Pb4 S2 Se1 Te1 (#47) | WC (remark: doubtful: it includes the strain energy of another functional's geometry) | E_f -0.45 eV atom⁻¹
iron (Fe) (#225), (111) slab, 15.7-Å-thick slab | DFT (LDA) (remark: doubtful) | surface energy σ 3.44 J m⁻²; vs expt.: Fe (phase not stated): mean surface energy 2.1 J/m² (generally measured just below melting point)
C2 Si1 Zr1 (#156), Nb_Zr (site 1 of 3), 8.33% Nb doping | WC (remark: doubtful) | total magnetic moment per cell 0.208 μB | maximum local spin moment 0.035 μB
Ni (Fm-3m), neutral Ni interstitial, 27-atom cell, from the pure elements | DFT (LDA) | formation energy E_f 6.07 eV
cubic gallium(III) nitride, (110) slab, 6.4-Å-thick slab | hybrid DFT (HSE06) | E_vac − E_VBM 6.55 eV; vs expt.: GaN (P63mc): ionisation energy 7.5 eV (p-type; sum of electron affinity and band gap)
inverse Heusler Mn₂CoSi (#216), (110) slab, 6.0-Å-thick slab | DFT-PBE (remark: doubtful) | total magnetic moment per atom 1.14 μB/atom
Ge1 Si5 Sn2 (#6) | DFT-PBE | E_f 0.10 eV atom⁻¹
diamond cubic Si (Fd-3m), (111) surface, 15.7 Å film, hydrogen-capped | DFT-PBEsol | E_vac − E_VBM 4.71 eV
HfTi₃O₈ (hafnium titanium oxide) (#71) | CHGNet 0.3.0 (machine-learned potential) (remark: doubtful: the cell and its end members may not have kept one structure) | TiO₂–HfO₂ mixing energy (P42/mnm endmembers as reference) 9.968 meV atom⁻¹
W (Im-3m) | DFT-PBEsol | D(E) averaged from about 0.2 eV below to about 0.2 eV above E_F 0.452 states/eV per atom | average v_F 8.252 10⁵ m/s
Ga2 S1 Se1 (#187), Cl_S, 1 out of 8 | r2SCAN+D3(BJ) | lattice parameter a 3.677 Å | unit cell dimension c 15.82 Å | doped-site bond distance d_avg, averaged over the 3 nearest neighbours 2.639 Å | atomic volume change ΔΩ/Ω_0 0.469 %
monoclinic HfO2 (P21/c) | hybrid DFT (HSE06) | calculated largest eigenvalue gap in the neighborhood of the Fermi level 5.563 eV | calculated HOMO-LUMO energy gap ΔE_HL 5.563 eV; vs expt.: band gap 6.0 eV (monoclinic, approximate)
MnRhP₄ (manganese rhodium phosphide) (#10), (110) slab, 9.7-Å-thick slab | DFT (r2SCAN) (remark: doubtful: it includes the strain energy of another functional's geometry) | surface energy σ 1.33 J m⁻²
C1 O4 Si1 (#20) | SevenNet-0+D3(BJ) (machine-learned potential) | G_H 58.20 GPa | Young's modulus (Voigt–Reuss–Hill average) 128.0 GPa
PbSnTe₂ (lead tin telluride) (#123), (110) slab, 12.7-Å-thick slab | SevenNet-l3i5 (machine-learned potential) | surface energy σ 0.13 J m⁻²
SrCu₂Ge₂ (strontium copper germanide) (#139) | SevenNet-l3i5 (machine-learned potential) | E_f -0.37 eV atom⁻¹
chalcopyrite zinc germanium arsenide, neutral V_Zn, 32-atom supercell | DFT-PBEsol | average outward relaxation of the first-neighbor shell around the defect -0.295 Å | maximum host-atom displacement Δr_max 0.304 Å
As1 Ga1 In1 N1 (#156) | SevenNet-0 (machine-learned potential) (remark: without LO-TO splitting) | highest Γ-point phonon frequency 394 cm-1
stishovite (SiO2) (P42/mnm), (100) surface, 12.6 Å film | LAK (remark: doubtful: it includes the strain energy of another functional's geometry) | surface energy σ 1.27 J m⁻²; vs expt.: SiO2 (phase not stated): mean surface energy 0.307 J/m² (silica)
aluminum antimonide (AlSb) (#156), neutral V_Al, Al-rich chemical potentials, 36 atoms per supercell, biaxial ε_∥ = -0.75% in (0001) | MACE-MPA-0 (machine-learned potential) | formation energy E_f 1.55 eV
Ta3Mo3Al2C4 (P3m1) | MACE-MPA-0 (machine-learned potential) | bulk modulus B_0 200 GPa
B2NP (P3m1) | PBE0 | calculated largest eigenvalue gap in the neighborhood of the Fermi level 1.928 eV | calculated HOMO-LUMO energy gap ΔE_HL 1.928 eV
HfWTe₈ (hafnium tungsten telluride) (#89), (110) slab, 18.7-Å-thick slab | DFT-PBE | D(E) averaged from about 0.2 eV below to about 0.2 eV above E_F 0.339 states/eV per atom
CrB-type nickel monoboride, (001) slab, 10.4-Å-thick slab | DFT (r2SCAN) | D(E) averaged from about 0.2 eV below to about 0.2 eV above E_F 0.257 states/eV per atom
Sr₂ZrTiO₆ (strontium zirconium titanium oxide) (#225) | DFT-PBEsol | calculated electronic band gap 2.35 eV
Fe₂Co₂Ni intermetallic (#12), (001) slab, 10.9-Å-thick slab | DFT-PBE | calculated electronic band gap 0.00 eV
Hf3TiS8 (P-3m1), sheet, 3 layers | PET-OMAD-S+D3(BJ) (machine-learned potential) | cleavage energy E_cl 0.74 J m⁻²
MgCd4Se3Te2 (R3m) | DFT-PBE (remark: doubtful: it includes the strain energy of another functional's geometry) | E_f -0.64 eV atom⁻¹
Mg₃ZnO₄ (magnesium zinc oxide) (#156), (112̄0) slab, 4.9-Å-thick slab | r2SCAN+D4 | electron affinity χ 2.82 eV
NiCu2 (C2/m) | DFT-PBE | smallest interatomic separation 2.491 Å
GaIn₆P₇ (gallium indium phosphide) (#160), Ge_In (site 2 of 6), 5.56% Ge doping | DFT-PBEsol | lattice parameter a 4.113 Å | unit cell dimension c 70.28 Å | doped-site bond distance d_avg, averaged over the 4 nearest neighbours 2.403 Å | atomic volume change ΔΩ/Ω_0 -0.501 %
PtAuSn8 (C222), (010) surface, 11.8 Å film | DFT-PBE | D(E) averaged from about 0.2 eV below to about 0.2 eV above E_F 0.458 states/eV per atom